DFT results

diamond cubic Si (space group Fd-3m), Cd on Si's site, charge 0, spin 1, about C3v symmetry, nucleus: Si with 4 Si at 2.36 Å, 3.73 Å from the atom with the most spin, mean of 6 alike / r2SCAN on HSE06 geometries (remark: the ground state is unsure) / ∫(ρ↑ − ρ↓) dV over the atom's Voronoi cell: 0.035 electrons